First-principles data

CsHf2N3 in P-3m1 / DFT-PBEsol / ΔH_f -1.45 eV atom⁻¹
MoSi2C3 in Imm2 / SCAN+rVV10 / ΔH_f 0.21 eV atom⁻¹
Ba4S3Se in Pm-3m / DFT (r2SCAN) / ΔH_f -2.42 eV atom⁻¹
CuScSe2 in I-42d / DFT (LDA) / ΔH_f -0.91 eV atom⁻¹
In6NP4As in P3m1 / OFR2 / ΔH_f -0.19 eV atom⁻¹
CaPd2Sn in P4/mmm / DFT (LDA) / ΔH_f -0.69 eV atom⁻¹
KrCl2 in P42/mnm / BEEF-vdW / ΔH_f -0.06 eV atom⁻¹
MgPbPAs in I212121 / PET-MAD-S 1.6 (machine-learned potential) / ΔH_f -0.23 eV atom⁻¹
NaBaAgVSe4 in I-4 / vdW-DF-cx (remark: doubtful: it includes the strain energy of another functional's geometry) / ΔH_f -0.93 eV atom⁻¹
ZrVSe3Te in P3m1 / hybrid DFT (HSE06) (remark: doubtful: it includes the strain energy of another functional's geometry) / ΔH_f -1.12 eV atom⁻¹
CuRh3 in I4/mmm / optB88-vdW / ΔH_f 0.04 eV atom⁻¹
Rb2CaCd2O4 in C2/m / DFT (r2SCAN) / ΔH_f -1.67 eV atom⁻¹
ordered Ba0.5Sr0.5Ni2 in Immm / BEEF-vdW / ΔH_f -0.03 eV atom⁻¹
K2CdSiTe4 in I-42m / hybrid DFT (HSE06) / ΔH_f -0.72 eV atom⁻¹
NaCdP in F-43m / MACE-MPA-0 (machine-learned potential) / ΔH_f -0.31 eV atom⁻¹
Na2Cu2HfTe4 in C2/m / hybrid DFT (HSE06) / ΔH_f -0.78 eV atom⁻¹
Fr2KInH2F4 in I4/mmm / hybrid DFT (HSE06) / ΔH_f -1.96 eV atom⁻¹
VMo3S2Se6 in P3m1 / MS-PBEl (remark: doubtful: it includes the strain energy of another functional's geometry) / ΔH_f -0.67 eV atom⁻¹
Cs4TlF5 in I4 / r²SCAN+D4 / ΔH_f -2.68 eV atom⁻¹
ordered CaS0.75Se0.25 in Pm-3m / PET-MAD-S 1.6+D3(BJ) (machine-learned potential) / ΔH_f -2.52 eV atom⁻¹
In3As2Sb in P3m1 / DFT (LDA) (remark: doubtful: it includes the strain energy of another functional's geometry) / ΔH_f -0.14 eV atom⁻¹
Pt3Ag in P4/mmm / SevenNet-l3i5 (machine-learned potential) / ΔH_f 0.00 eV atom⁻¹
Mg3ZrAg4 in P4/mmm / MACE-MPA-0 (machine-learned potential) / ΔH_f -0.17 eV atom⁻¹
ReIn in P6/mmm / AM05 / ΔH_f 0.44 eV atom⁻¹